Computed values

According to DD-PBE0, CaMgPH (R-3m) (+1% biaxial strain in the (0001) plane) has a calculated energy band gap of 2.08 eV. According to HSE06, Cd4MgSTe4 (R3m) has a calculated energy band gap of 1.25 eV. According to HSE12, AgNiSn2 (P2_1/m) has a calculated energy band gap of 0.00 eV. According to HSE06, AlKSe2 (I-42d) (under an applied pressure of 8 GPa) has a calculated energy band gap of 3.83 eV.